Simulation summary

reaction Ir(EtCp)(cod)* + O* → Ir(cyclo[C(CH2CH2)CHCHCHCH])(cod)* + OH* on Ir(100), cod: 1,5-cyclooctadiene by harmonic transition-state theory on r2SCAN+rVV10//rev-vdW-DF2 (remark: the same calculation in rev-vdW-DF2 missed its lab check on barriers; an adsorbate's ring lies on the surface, and has nearly left its metal; a lower path, on which other bonds change too, may exist) -> common logarithm of the rate constant of the back reaction in s⁻¹ per site, at 300 °C and unit coverages -25.7
RhH(CO)4* → Rh(CO)4* + H* on Rh(111) precovered with 6.0 CO/nm², 1.01 nm² cell by harmonic transition-state theory on RPBE//rev-vdW-DF2 (remark: a ligand is bound by another atom than usual; the layer rearranges into a higher form than its reference, and a lower one may exist) -> common logarithm of the rate constant of the back reaction in s⁻¹ per site, at 300 °C and unit coverages 4.7
reaction SiH2I2* → SiH2I* + I* on Ni/Si-terminated NiSi(111) precovered with 5.2 I per nm², 1.16 nm² cell by harmonic transition-state theory on optB88-vdW//rev-vdW-DF2 (remark: the same calculation in rev-vdW-DF2 missed its lab check on clean surfaces' barriers; the layer rearranges into a higher form than its reference, and a lower one may exist; an adsorbed state may be short-lived; the surface itself rearranges) -> common logarithm of the rate constant of the back reaction in s⁻¹ per site, at 300 °C and unit coverages 2.0
elementary step *WF6 + *SiH3 → *WF5 + *SiH3F on the W(110) surface by harmonic transition-state theory on RPBE//rev-vdW-DF2 (remark: DFT didn't follow the whole path) -> common logarithm of the rate constant of the back reaction in s⁻¹ per site, at 300 °C and unit coverages -3.7